[Cu(NH$_3$)(H$_2$O)$_5$]3+ (solvent: water), octahedral, S = 1; ωB97M-V/SMD//B3LYP-D4 with no outer waters; intrinsic atomic orbital charge on Cu 1.74 e; intrinsic atomic orbital charge on the ammonia ligand 0.40 e; mean intrinsic atomic orbital charge per water ligand 0.17 e; intrinsic atomic orbital charge on the most positive H 0.457 e; spin population on Cu 1.07